Q: What does r2SCAN with HSE06 band edges give for Y substituting for C (Y_C) in 3C-CSi in F-43m (remark: this method missed its lab check)?
A: The maximum stable charge state is 4 e and the lowest stable net charge is 0.00 e.

Q: What does hybrid DFT (HSE06) give for Pd substituting for Zr (Pd_Zr) in O2Zr in Pca21 (remark: the carriers may be the host's own; a charge may not be stable)?
A: The maximum stable charge state is 2 e.